Formula  Symmetry  Case  Functional  Remark  Result
TaNbTi2C2  P3m1  on the lattice of TaNbMo2C2  DFT (LDA)  -  density of states within about 0.2 eV of the Fermi level 0.960 states/eV per atom
PbSi6C  P3m1  -  DFT-r2SCAN  -  density 4.170 g/cm³; mean distance to the nearest neighbour 2.237 Å; lattice constant a 3.378 Å; lattice constant c 15.62 Å; mean distance from the Pb site to its first shell of neighbours 2.481 Å
Pt3Au2Cu  P-3m1  -0.5% uniaxial strain along [1-100]  SevenNet-l3i5 (machine-learned potential)  -  energy relative to the unstrained cell 0.190 meV/atom; uniaxial stress, positive in tension -0.754 GPa
InAl5As3Sb3  P3m1  -  vdW-DF-cx  -  calculated smallest direct gap 0.336 eV
Li2CaMgBr4Cl2  P1  -  DFT-HSE06  -  calculated band gap 5.86 eV
Ga4N2PAs  P3m1  -  r2SCAN-L  -  formation energy -0.23 eV/atom
CSi3  P-6m2  +0.75% biaxial strain in the (0001) plane  MEAM (force field)  without LO-TO splitting  highest zone-center phonon 824 cm-1
Sr2ZnSi3  Cm  on the lattice of Sr2ZnAl3  HSE03  -  calculated band gap 0.00 eV
BaSrMg2SiGe  Imm2  -  DFT-r2SCAN  -  density 3.784 g/cm³; mean distance to the nearest neighbour 3.006 Å; lattice constant a 6.514 Å; lattice constant b 6.514 Å; lattice constant c 15.48 Å; mean distance from Si to its 4 nearest neighbours 2.806 Å
K2ZrClI3Br2  Cm  -  DFT-r2SCAN  -  highest zone-centre vibration of the computed cell 292.7 cm⁻¹
Al4BNAs4  R3m  -  DFT-HSE06  -  calculated smallest direct gap 0.404 eV; hole mass (harmonic mean over directions) 0.253 m_e
B5P3NSb  R3m  -  AM05  -  density of states within about 0.2 eV of the Fermi level 0.078 states/eV per atom